ZnPbSSe (R3m) by DFT-PBEsol -> volume 21.9 Å³/atom